1. fluorinated Al2O3(1-102) (α phase) with 8.2 terminal and 8.2 bridging F atoms/nm², recoil ejection of AlF from the surface, kick along the outward normal to the group AlF as a whole, which has 3 Al-O and 2 Al-F bonds to the surface and whose Al lies 1.57 Å below the highest atom, 1.22 nm² cell at 0 K, one trajectory after a recoil of 15.79 eV: r2SCAN molecular dynamics largest displacement in the slab (as the AlF comes clear) 0.74 Å
2. GaAs(110) fully terminated with OH on the top Ga atoms and H on the top As atoms, one per atom, recoil ejection of Ga(OH) from the surface, kick along the outward normal to the group Ga(OH) as a whole, which has 3 Ga-As bonds to the surface and whose Ga lies 1.94 Å below the highest atom, 1.35 nm² cell at 0 K, one trajectory after a recoil of 6.641 eV: r2SCAN molecular dynamics (remark: may be off, as the trajectory didn't conserve energy well) largest displacement in the slab (as the Ga(OH) comes clear) 1.17 Å
3. H/Si(111) (initially one H atop each surface Si) with 0.9 × 10¹⁴ cm⁻² of the H replaced by I, recoil ejection of SiI from the surface, kick along the outward normal to the group SiI as a whole, which has 3 Si-Si bonds to the surface and whose Si lies 2.49 Å below the highest atom, 1.15 nm² cell at 0 K, one trajectory after a recoil of 30.81 eV: r2SCAN molecular dynamics largest displacement in the slab (as the SiI comes clear) 0.41 Å